Task: estimate the optB88-vdW//rev-vdW-DF2 result for the conversion of surface-bound Al(CH3)2 and MoCl4 into surface-bound Al(CH3)2Cl and MoCl3 on Mo(111) (remark: this method puts whole depositions too far uphill).
Answer: reaction energy relative to isolated adsorbed species, without coadsorbate interactions -1.94 eV

Q: What does RPBE//rev-vdW-DF2 give for the reaction Ru(EtCp)* → Ru(cyclo[C(CHCH3)CHCHCHCH])* + H* on Ru(10-11) (remark: this method puts whole depositions too far uphill)?
A: The reaction energy relative to isolated adsorbed species, without coadsorbate interactions is 0.15 eV.

Task: estimate the rev-vdW-DF2 result for the reaction CH2CH* → CH2* + CH* on Rh(111) (remark: not checked against measurements).
Answer: reaction energy relative to isolated adsorbed species, without coadsorbate interactions -0.29 eV

Task: estimate the rev-vdW-DF2 on r2SCAN+rVV10 geometries result for the reaction Si-O + H2 → Si-H + H-O of one molecule with one Si-O bond in a-SiO2 (attack at the Si of one SiO4 unit, 1.63 Å bond taken as typical, leaving O shared by 2 Si with a bridging angle of 142°) (remark: the same calculation in r2SCAN+rVV10 missed its lab check on reaction energies; a learned potential made the glass).
Answer: energy of the product minus that of the free molecule plus the empty glass 1.41 eV

Task: estimate the rev-vdW-DF2//r2SCAN+rVV10 result for the etch step (*Si)SiBr3 → *SiBr + SiBr2(g) (SiBr2 leaving; once the site has reacted with 2 HBr) on Si(100)-(2×1), with one Br on each dimer atom (1.18 nm² cell) (remark: r2SCAN+rVV10 missed its lab check on desorption; includes the strain of a crowded layer).
Answer: reaction energy including product desorption 0.25 eV and E_des(product) 0.40 eV

Q: What does optB88-vdW//r2SCAN+rVV10 give for the reaction MoOCl4 → MoOCl3* + Cl* on hydroxylated m-ZrO2(-111) with 4.5 bridging OH/nm² (1.33 nm² supercell) (remark: not checked against measurements; other bonds change too)?
A: The reaction energy to the adsorbed products, relative to the separated reactants is -2.31 eV.

Q: What does RPBE//rev-vdW-DF2 give for MoF5(a) + H(a) → MoF4(a) + HF(a) on tetragonal MoSi2(112) (Si-terminated) (remark: this method puts whole depositions too far uphill)?
A: The reaction energy relative to isolated adsorbed species, without coadsorbate interactions is 0.84 eV.

Q: What does r2SCAN+rVV10//rev-vdW-DF2 give for the reaction CH3N* → CH2N* + H* on Si-terminated C49-TiSi2(021) (axes a < c < b) (remark: not checked against measurements)?
A: The reaction energy relative to isolated adsorbed species, without coadsorbate interactions is 0.19 eV.